{"compound": "RbAu", "space_group": "Pm-3m, #221", "system": "(110)-oriented surface, terminated by RbAu over RbAu, from the bulk band edges", "method": "HSE06 hybrid DFT", "electron affinity [eV]": 2.73}
{"compound": "monoclinic HfO2", "space_group": "P21/c", "system": "Lu on Hf's site next to Sr on Hf's site", "method": "HSE06 hybrid DFT", "remark": "the host may rearrange around Lu_Hf–Sr_Hf(+2); the host may rearrange around Lu_Hf–Sr_Hf(0)", "(2+/0) level relative to the valence band maximum [eV]": 0.17, "(2+/0) level's depth below the conduction band minimum [eV]": 5.52}
{"compound": "MgCoBO4", "space_group": "Pnma", "method": "r2SCAN with HSE06 band edges", "remark": "only lower bounds", "p-type Fermi-level pinning energy relative to the valence band maximum [eV]": 1.27}
{"compound": "SiS₀.₅Se₁.₅", "space_group": "Ibam, #72", "system": "random substitutional alloy", "method": "HSE06 hybrid DFT", "computed band gap in the presence of spin-orbit coupling [eV]": 2.86, "computed smallest direct band-gap energy Eg,dir [eV]": 3.12, "computed Eg bowing factor [eV]": 0.52}
{"compound": "TiP₂O₆F₂", "space_group": "P-3, #147", "system": "(0001)-oriented surface, terminated by F over P", "method": "r2SCAN+rVV10", "outward relaxation of surface F atoms relative to the slab center [Å]": 0.00}
{"compound": "C₁₇H₉Cl₂NO₃Pb", "space_group": "P-1, #2", "system": "(100)-oriented surface, terminated by Cl over H, from the bulk band edges", "method": "HSE06 hybrid DFT", "VBM depth below vacuum [eV]": 6.29}
{"compound": "Cu₂WO₄", "space_group": "P-1, #2", "system": "Mg-for-Cu substitution (Mg(Cu)), site 2i at 0.22 0.7 0.4", "method": "HSE06 hybrid DFT", "remark": "further charges may be stable", "(+/0) level relative to the valence band maximum [eV]": 1.52, "(+/0) level's depth below the conduction band minimum [eV]": 0.82}
{"compound": "CdInAsS", "space_group": "R3m, #160", "system": "S antisite on the As site (S(As)), in the growth that favours it most", "method": "r2SCAN+rVV10 with HSE06 band edges", "energy of defect formation with the Fermi level at the gap centre [eV]": -0.11}
{"compound": "La₂SiO₄Se", "space_group": "Pbcm, #57", "system": "(010)-oriented surface, terminated by La over 2 O, from the bulk band edges", "method": "r2SCAN meta-GGA", "electron affinity [eV]": 1.21}
{"compound": "C₈H₈Cu₂N₈", "space_group": "P2₁/c, #14", "system": "(010)-oriented surface, terminated by H over H, from the bulk band edges", "method": "HSE06 hybrid DFT", "VBM depth below vacuum [eV]": 4.31}
{"compound": "BaPbF₆", "space_group": "R-3, #148", "system": "F vacancy (V(F))", "method": "r2SCAN with HSE06 band edges", "ZPL energy for hole capture by the 0 charge state [eV]": 3.74, "E_rel (h⁺ capture at q = 0) [eV]": 1.78, "avg. phonon energy (h⁺ capture at q = 0) [meV]": 40, "classical energy barrier for hole capture by multiphonon emission at charge 0 [eV]": 0.55, "vertical emission energy for radiative hole capture by the 0 state [eV]": 1.97, "emission bandwidth at 300 K for hole capture by a center of charge 0 [eV]": 0.78}
{"compound": "TmP₅", "space_group": "P2₁/m, #11", "system": "(10-1)-oriented surface, terminated by 2 P over TmP₂", "method": "r2SCAN meta-GGA", "outward relaxation of surface P atoms relative to the slab center [Å]": -0.47}